The Cs$_{\mathrm{Rb}}^{0}$ defect in Cs$_{2}$RbAgF$_{6}$ (Fm-3m) (supercell of 40 atoms) was studied in DFT-r2SCAN (remark: doubtful: the average over energy may be far from the value at the Fermi level itself, and can even change the other way), where its DOS within ~0.4 eV of E$_{F}$ equals 0.533 states/eV per atom.
Within DFT-PBEsol, ZrC (P6$_{3}$/mmc) is found to have a DOS within ~0.4 eV of E$_{F}$ of 0.115 states/eV per atom.
Within DFT-r2SCAN, the Al$_{\mathrm{Ni}}$ defect in CoPtPdNi (Pmmm) (12.5% Al-doped) is found to have a DOS within ~0.4 eV of E$_{F}$ of 0.807 states/eV per atom, a spin polarization around the Fermi energy of -64.97 %, a net magnetic moment of the simulation cell (spin only) of 28.94 μ_B and a largest atomic spin magnetic moment of 2.302 μ_B.
The V$_{\mathrm{W}}^{0}$ defect in WMo$_{3}$N$_{4}$ (P-3m1) (supercell of 32 atoms) was studied in DFT-PBEsol, where its DOS within ~0.4 eV of E$_{F}$ equals 0.387 states/eV per atom.